Simulation summary

DD-PBE0 on HSE06 geometries run on Si-I, point defect Pd_{Si}, charge +1, spin 1/2, about C3v symmetry, nucleus: Si with 4 Si at 2.34 to 2.37 Å, 6.1 Å from the atom with the most spin, mean of 3 alike finished: net spin on the atom (in its Voronoi cell) = 0.032 electrons
RPBE//rev-vdW-DF2 run on CCCCC_ads on iridium (211) (remark: the same calculation in rev-vdW-DF2 missed its lab check) finished: formation energy (against CH4(g) and H2(g)) = 9.00 eV
scalar-relativistic r2SCAN run on pair of neutral Ar and Fe atoms in vacuum, lowest electronic state found finished: energy of the next electron configuration found above the lowest (1.5 Å apart) = 0.04 eV, energy of the next electron configuration found above the lowest (1.6 Å apart) = 0.05 eV, energy of the next electron configuration found above the lowest (1.8 Å apart) = 0.21 eV, energy of the next electron configuration found above the lowest (2 Å apart) = 0.16 eV, energy of the next electron configuration found above the lowest (2.2 Å apart) = 0.15 eV, energy of the next electron configuration found above the lowest (2.4 Å apart) = 0.14 eV
one-shot HSE06 on r2SCAN+rVV10 orbitals and geometries run on freestanding Hf0.5Zr0.5O2 membrane with (201) faces and 3 cation layers, derived from the antipolar orthorhombic Pbca polymorph, indexed on a 10.0 × 5.2 × 5.1 Å cell, Hf and Zr in alternate planes, bare (remark: not checked against measurements; the film left that phase as it relaxed, and what it became depends on the search) finished: excess energy per surface area (mean of both faces, relative to the crystal) = 1.328 J/m², energy relative to the bulk monoclinic (P21/c) phase = 1086.1 meV per cation
PBEsol run on ZrO2 (polar orthorhombic, No. 29) doped with Sc and Ta on 12.5% and 12.5% of the cation sites respectively, stress-free, one quasi-random Zr24Sc4Ta4O64 cell, single domain, axis 1 the long one and 3 along the polarization as counted from fluorite (remark: not checked against measurements) finished: elastic constant C44 = 80 GPa, elastic constant C55 = 81 GPa, elastic constant C66 = 119 GPa
scalar-relativistic r2SCAN run on pair of neutral Co and Tc atoms in vacuum, lowest electronic state found, positive if the Tc end is positive finished: dipole moment (0.6 Å apart) = 1.80 D, dipole moment (0.7 Å apart) = 1.87 D, dipole moment (0.8 Å apart) = 1.90 D, dipole moment (0.9 Å apart) = 1.69 D, dipole moment (1 Å apart) = 1.69 D, dipole moment (1.1 Å apart) = 1.53 D
r2SCAN on r2SCAN+rVV10 geometries run on amorphous SiO2 network, one NO molecule, at one cell's lowest site, centred 2.96 Å from the nearest atom of the undisturbed glass, closest contact N to O 2.77 Å (remark: not checked against measurements; a learned potential made the glass; the search can miss sites where the gas takes an electron or reacts) finished: solution energy (from the free gas, negative if bound) = -0.12 eV
r2SCAN run on GaAs (F-43m), interstitial Cu at the As core of the 90° Shockley partial, Burgers vector 1/6⟨112⟩, line along ⟨110⟩, glide plane (111), core structure: glide set, with the double-period reconstruction, one defect per 16.0 Å of line finished: distance from Cu to its nearest atom (at the core, charge -1) = 2.29 Å, Löwdin charge of Cu (at the core, charge -1) = 0.79 e, distance of its best site from the core's centre (charge -1) = 1.4 Å, excess Voronoi volume of its best site in the clean core (charge -1) = 1.8 %
PBEsol + Kubo-Greenwood run on hexagonal TaN (P-6m2), vacancies created by randomly removing Ta atoms, 5.9 per 100 lattice sites, or 12% of the Ta sites, atoms at rest, averaged over directions (remark: not checked against measurements; unreliable and perhaps mostly an artifact, as the method gives even the perfect crystal a sizable resistivity; the host has few or slow carriers, so it may be off severalfold) finished: residual resistivity = 530 μΩ cm, residual resistivity per defect concentration = 90 μΩ cm per % of sites
r2SCAN run on orthorhombic LaPdSn2 (Cmcm), r2SCAN structure, axes a < c < b finished: ballistic conductance per area (across the (111) plane) = 0.425 ×10¹⁵ S/m²
RPBE//r2SCAN+rVV10 run on Si0.5Ge0.5(100)-(2×1), with one F on each dimer atom, etch step (*Ge)(*GeF)(*Si)SiF + HF(g) → (*GeF)(*Si)SiF2 + *GeH (HF breaking the Si-Ge back bond), at the Si that starts bonded to F at 1.59, Si at 2.35, Ge at 2.39 and Ge at 2.47 Å, whose 2.39 Å bond breaks, 1.22 nm² cell (remark: r2SCAN+rVV10 missed its lab check on barriers; one random arrangement of the alloy) finished: activation barrier (from the adsorbed state) = 1.55 eV, transition-state energy (relative to the separated reactants) = 1.41 eV, reverse barrier = 1.48 eV
r2SCAN run on a-InGaZnO4 (cooling rate 270 K/ps), In atom (bonded to 5 O; to 4 O without the defect; 3.96 Å from the defect) at an O vacancy holding one H (charge +1; as H on metal; the missing O was bonded to 1 In and 3 Zn; nearest metals Zn at 1.9 Å, Zn at 2.3 Å, In at 2.6 Å, Zn at 2.9 Å and Ga at 3.2 Å) (remark: not checked against measurements; a learned potential made the glass; includes a lasting rearrangement of the glass; without the cell's charged background, about 0.2 eV higher per unit of positive charge; with the core hole its sign may differ) finished: initial-state In 1s binding-energy shift (relative to its element's mean in the defect-free film) = 0.35 eV, initial-state In 1s binding-energy shift (relative to the same atom without the defect) = 0.14 eV
rev-vdW-DF2 run on dissociation of SiIN(C(CH3)(NCH(CH3)2))(CH(CH3)2)* into iPr-amd* and SiI* on Si-terminated NiSi2(111), iPr-amd: N,N'-diisopropylacetamidinate (remark: this method missed its lab check; the surface itself rearranges; a lower path, on which other bonds change too, may exist) finished: activation barrier from the adsorbed reactant = 0.98 eV
HSE06 (relaxed in HSE06) run on N occupying the oxygen site in amorphous 1:3:2 In-Ga-Zn oxide, at an O site originally bonded to Ga at 1.85 Å, In at 2.09 Å, In at 2.09 Å, Fermi level at the conduction band minimum, against ½N2 and ½O2 (remark: a learned potential made the glass; not checked against measurements, and a related check on crystals missed; one site in one model) finished: formation energy (charge +1) = 5.34 eV, formation energy (charge 0) = 4.74 eV
ωB97X-D3(BJ) run on gaseous TiF4(thf)⁺, doublet, in loosely held pieces, cation of: tetrafluoro(tetrahydrofuran)titanium finished: Hirshfeld charge on the Ti atom = 0.86 e, least positive Hirshfeld charge on one F atom = -0.23 e, most positive Hirshfeld charge on one F atom = -0.18 e, Hirshfeld spin population on the Ti atom = 0.00, Hirshfeld spin population on each F atom = 0.00
transition-state theory on rev-vdW-DF2//r2SCAN+rVV10 run on clean Si(001) 2×1, reaction AsH3(g) → AsH2* + H* (dissociative adsorption; AsH2 goes to the Ga atom and H to the Si atom) at the two atoms of one dimer (bare Si and bare Ga), 2.36 nm² cell (remark: r2SCAN+rVV10 missed its lab check on barriers; a lower path may exist) finished: log10 of the rate of crossing the barrier in s⁻¹ (from the gas at 1 Torr, per free site, 400 °C) = 2.5, log10 of the rate of crossing the barrier in s⁻¹ (from the gas at 1 Torr, per free site, 600 °C) = 2.7, log10 of the rate of crossing the barrier in s⁻¹ (from the gas at 1 Torr, per free site, 800 °C) = 2.9, log10 of the rate of crossing the barrier in s⁻¹ (from the gas at 1 Torr, per free site, 1000 °C) = 3.0
rev-vdW-DF2 run on HfSi (Pnma), (111) surface, outer planes as cut: Si/Si/Hf/Si at depths of 0.0/0.4/1.0/1.2 Å, axes: 6.9 × 3.8 × 5.2 Å (remark: not checked against measurements) finished: work function = 4.75 eV
rev-vdW-DF2//r2SCAN+rVV10 run on Si(001)-2×1, clean, simulated with four surface dimers per cell, neutral Al atom on Si's site, 1.18 nm² cell (remark: r2SCAN+rVV10 missed its lab check; may include the trapping of the dopant's carrier) finished: segregation energy from the ninth atomic layer to the top atomic layer (negative if favourable) = -0.94 eV, segregation energy from the ninth atomic layer to the second atomic layer (negative if favourable) = -0.40 eV, segregation energy from the ninth atomic layer to the third atomic layer (between the dimer rows) (negative if favourable) = -0.28 eV, segregation energy from the ninth atomic layer to the third atomic layer (under a dimer row) (negative if favourable) = -0.56 eV, segregation energy from the ninth atomic layer to the fourth atomic layer (between the dimer rows) (negative if favourable) = -0.10 eV, segregation energy from the ninth atomic layer to the fourth atomic layer (under a dimer row) (negative if favourable) = 0.16 eV
harmonic transition-state theory on RPBE//rev-vdW-DF2 run on dissociation step *CHCCHCC → *CHCCH + *C2 on the (110) facet of Mo (remark: the barrier may be too low, as DFT didn't follow the whole path) finished: log10 of the forward rate constant in s⁻¹ (200 °C) = 2.7, log10 of the forward rate constant in s⁻¹ (300 °C) = 4.5, log10 of the forward rate constant in s⁻¹ (400 °C) = 5.7, log10 of the backward rate constant in s⁻¹ (300 °C, per site at unit coverages) = 0.5
r2SCAN ΔSCF on r2SCAN+rVV10 geometries run on gaseous N,N'-di-tert-butylacetamidine (HtBu-amd), N atom (bonded to H and 2 C), isolated molecule finished: core-level N 1s binding energy (from the vacuum level, calibrated to one measured line) = 404.53 eV, core-level N 1s binding-energy shift (relative to N bonded to 3 H in gaseous NH3) = -0.99 eV, initial-state part of the N 1s shift (relative to N bonded to 3 H in gaseous NH3) = 0.78 eV, final-state (screening) part of the N 1s shift (relative to N bonded to 3 H in gaseous NH3) = -1.77 eV
PBE0-D3(BJ)//ωB97X-D3(BJ) run on gas-phase dissociative ionization e⁻ + InMe(NHtBu) → In(NHtBu)⁺ + CH3 + 2 e⁻ (remark: not checked against measurements) finished: thermochemical threshold energy at 0 K = 7.82 eV
HSE06 on r2SCAN geometries run on amorphous In-Ga-Zn oxide (In:Ga:Zn = 2:1:1), O atom (of a hydroxyl; neighbours Ga at 2.06 Å (which has 5 O), In at 2.12 Å (5 O), Zn at 2.21 Å (4 O); H at 0.980 Å; 0.98 Å from the defect) at interstitial H (charge -1; as a hydroxyl; nearest metals In at 2.5 Å, Zn at 2.6 Å, Ga at 2.6 Å, In at 2.6 Å and In at 3.0 Å) (remark: such values missed their lab check; a learned potential made the glass; it may ionize in a larger cell; metals trap two of the electrons, and in HSE06 such forms are almost never as stable as charge +1; includes a lasting rearrangement of the glass) finished: quadrupole coupling C_Q of ¹⁷O = -5.02 MHz, field-gradient asymmetry η = 0.32
r2SCAN on HSE06 geometries run on zincite (ZnO), point defect O_{i}, charge +1, spin 1/2, about C1 symmetry, nucleus: Zn with 4 O at 1.91 to 2.07 Å, 2.07 Å from the atom with the most spin, mean of 2 alike finished: quadrupole coupling eQVzz/h of ⁶⁷Zn = 38.2 MHz, net spin on the atom (in its Voronoi cell) = 0.009 electrons
RPBE//r2SCAN+rVV10 run on LiF (100), reaction Li(py)* + F* → Li vacancy + LiF(py)(g) (py = pyridine) at a top Li atom (originally bonded to 5 F), 1.18 nm² cell (remark: not checked against measurements) finished: desorption energy of the etch product = 2.46 eV